Simulation summary

α-quartz SiO2(0001) with a geminal silanol density of 9.7 nm⁻², band of the Si-O stretch of OH bonded to Si (the lower in wavenumber of 2 such; one mode per cell), simulation cell of 1.4 nm² / r2SCAN+rVV10 (remark: such values missed their lab check in r2SCAN+rVV10; less sure, as it couples to atoms that were held) / harmonic frequency: 905 cm⁻¹ / harmonic vibrational frequency upon H-to-D isotopic substitution: 901 cm⁻¹